Calculations on N on S's site in Li4P2S6 [P-3m1] (site 6i at 0.44 0.56 0.75) with r2SCAN with HSE06 band edges yield a transition level above valence band (+2/+1) of 0.04 eV, a transition level below conduction band (+2/+1) of 3.68 eV, a transition level above valence band (0/-1) of 0.75 eV and a transition level below conduction band (0/-1) of 2.97 eV.
Calculations on Li on Zn's site in Zn2SnSe4 [I-4] (site 2a at 0 0 0) with DD-RSH-CAM yield a transition level above valence band (0/-1) of 0.07 eV and a transition level below conduction band (0/-1) of 2.07 eV.
Calculations on substitutional Li on the Cd site (Li$_{Cd}$) in trigonal Ba$_3$CdTa$_2$O$_9$ [P-3m1] with DD-RSH-CAM yield a transition level above valence band (+1/-1) of 1.84 eV and a transition level below conduction band (+1/-1) of 4.45 eV.
With r2SCAN, we obtain for the C-F pair (C$_{Si}$–F$_{i}$) in α-quartz SiO$_2$ [P3$_2$21] (remark: C_Si–F_i(+1) can rearrange into a lower defect; C_Si–F_i(0) can rearrange into a lower defect; C_Si–F_i can rearrange into a lower defect) a transition level above valence band (+1/0) of 0.79 eV.
Calculations on a Si antisite on the Zn site (Si$_{Zn}$) in orthorhombic ZnSiAsP [I2$_1$2$_1$2$_1$] with r2SCAN with HSE06 band edges yield a transition level above valence band (+2/+1) of 1.16 eV, a transition level below conduction band (+2/+1) of 0.66 eV, a transition level above valence band (+1/0) of 1.51 eV and a transition level below conduction band (+1/0) of 0.30 eV.
With HSE06, we obtain for substitutional Mg on the Ga site (Mg$_{Ga}$) in monoclinic ordered In$_{0.75}$Ga$_{0.25}$N [Cm] a transition level above valence band (0/-1) of 0.06 eV and a transition level below conduction band (0/-1) of 0.96 eV.
With r2SCAN, we obtain for the vacancy-H pair (Vac$_{O}$–H$_{i}$) in sinoite (Si$_2$N$_2$O) a transition level above valence band (-1/-2) of 5.70 eV.
With r2SCAN with HSE06 band edges, we obtain for substitutional Cl on the O site (Cl$_{O}$) in orthorhombic CaP$_4$O$_{11}$ [Cmce] (at (0, 0.13, 0.4), Wyckoff 8f) a transition level above valence band (+1/-1) of 4.09 eV and a transition level below conduction band (+1/-1) of 3.31 eV.
With HSE06, we obtain for substitutional Ni on the Sn site (Ni$_{Sn}$) in monoclinic ordered CdSnSb$_{0.5}$P$_{1.5}$ [C2] a transition level above valence band (-1/-2) of 0.53 eV and a transition level below conduction band (-1/-2) of 0.27 eV.
Calculations on interstitial Y (Y$_{i}$) in YAP (YAlO$_3$) with HSE06 yield a transition level above valence band (0/-1) of 6.54 eV, a transition level below conduction band (0/-1) of 0.89 eV, a transition level above valence band (-1/-2) of 6.85 eV, a transition level below conduction band (-1/-2) of 0.58 eV, a transition level above valence band (-2/-3) of 7.21 eV and a transition level below conduction band (-2/-3) of 0.22 eV.
Calculations on substitutional Sn on the In site (Sn$_{In}$) in monoclinic ordered AgInTe$_{0.5}$Se$_{1.5}$ [C2] with HSE06 yield a transition level above valence band (+1/0) of 0.92 eV and a transition level below conduction band (+1/0) of 0.01 eV.
With DD-RSH-CAM, we obtain for H on O's site in B-Ta2O5 [C2/c] (site 8f at 0.11 0.45 0.97) (remark: further charges may be stable) a transition level above valence band (+1/0) of 4.87 eV and a transition level below conduction band (+1/0) of 0.84 eV.